First-principles data

We ran PET-OMAD-S (machine-learned potential) on Sr2CuO2Cl (R-3m) and found that its elastic constant C44 is 18.14 GPa, its VRH Poisson's ratio is 0.328, its longitudinal sound velocity v_l (polycrystalline) is 4.483 km s⁻¹, its shear sound speed (polycrystalline) is 2.270 km s⁻¹ and its θ_D^el is 275.7 K.